Simulation summary

| Crystal | Space group | Case | Functional | Surface energy [J m-2] |
|---|---|---|---|---|
| LuRhSn | P-62m | (10-10) face, t_film = 19.5 Å | PET-OMat-S (machine-learned potential) | 1.22 |
| UOS | P4/nmm | (100) face, t_film = 7.5 Å | MACE-MPA-0 (machine-learned potential) | 0.88 |
| CsGaBr4 | Pnma | (001) face, t_film = 10.0 Å | PBEsol | 0.04 |
| RuCu2Al6 | P-3m1 | (11-20) surface, 8.1 Å film | r2SCAN | 1.47 |